crystal & symmetry & case & functional & remark & result & measured \\
\hline
hexagonal Ti$_2$Sb & #194 & - & SevenNet-0 (machine-learned potential) & - & energy of formation -0.49 eV/atom & - \\
cubic antiperovskite Ca$_3$GeO & - & - & r2SCAN & - & energy of formation -1.75 eV/atom & - \\
tetragonal Mg$_2$Ca$_6$CN & #123 & superlattice with 1/1 periodicity & PET-MAD-S 1.6 (machine-learned potential) & - & volume 26.2 Å³/atom & - \\
monoclinic Al$_4$Ni$_2$ScLu & #12 & superlattice with 2/2 periodicity & SevenNet-l3i5 (machine-learned potential) & - & energy of formation -0.67 eV/atom & - \\
tetragonal InPtBaGe$_2$ & #107 & - & PET-MAD-S 1.6 (machine-learned potential) & - & shear modulus (Hill average) 33.88 GPa; Young's modulus (Hill average) 88.56 GPa; elastic constant C11 125.3 GPa; elastic constant C12 50.21 GPa; elastic constant C13 53.66 GPa; elastic constant C33 123.0 GPa & - \\
tetragonal SnVO$_4$ & #113 & superlattice with 2/2 periodicity & HSE06 & - & calculated band gap 2.84 eV & - \\
hexagonal GaP & - & - & r²SCAN+rVV10 & - & hole mass (harmonic mean over directions) 0.285 m_e & GaP (F-43m): hole mass 0.6 m_e (single value) \\
tetragonal CaSrRb$_2$As$_2$ & #115 & - & PET-OMat-S (machine-learned potential) & - & energy of formation -0.80 eV/atom & - \\
Ir3Sn & Pm-3m & - & LDA (VWN) & - & density of states within about 0.4 eV of the Fermi level 1.035 states/eV per atom & - \\
Sb$_2$SSe$_2$ & - & 2D sheet, bilayer, 180° twist, Se on top of S & rev-vdW-DF2 & - & ionization energy 5.44 eV & - \\
orthorhombic Pt$_2$TiZrSi$_4$ & #38 & superlattice with 1/1 periodicity & MS-PBEl & doubtful: it includes the strain energy of another functional's geometry & energy of formation -0.72 eV/atom & - \\
Ta2AsP & Imm2 & 3 + 3 superlattice & PET-OMat-S (machine-learned potential) & - & volume 16.8 Å³/atom & - \\
monoclinic ordered Al$_{0.5}$Ga$_{0.5}$ & #12 & superlattice with 4/4 periodicity & WC & - & density of states within about 0.4 eV of the Fermi level 0.363 states/eV per atom & - \\
tetragonal Sc$_2$AgCuS$_4$ & #82 & superlattice with 1/1 periodicity & HSE12s & - & onset of strong absorption (10 per μm) 3.355 eV; reflectance at 589 nm 19.93 %; refractive index at 589 nm 2.613; extinction coefficient at 589 nm 0.000; refractive index at 193 nm 2.096; extinction coefficient at 193 nm 1.202 & - \\
orthorhombic ordered Hf$_{0.5}$Ti$_{0.5}$Ir & #51 & superlattice with 2/2 periodicity & r2SCAN & - & energy of formation -0.98 eV/atom & - \\
orthorhombic LuYGe$_2$ & #51 & superlattice with 1/1 periodicity & optB88-vdW & doubtful: the cell isn't fully relaxed & energy of formation -0.81 eV/atom & - \\